Within r2SCAN, Mg5CuAg4 (#123) is found to have a bandwidth of hyperbolic dispersion of 0.00 eV and an avg. Im ε_inter for λ from 800 to 2500 nm of 13.

MgAl5 (#187) was studied in r2SCAN, where its reflectance (λ = 450 nm) equals 93 %, its reflectance (λ = 550 nm) equals 93 %, its reflectance (λ = 633 nm) equals 92 % and its reflectance (λ = 650 nm) equals 92 %.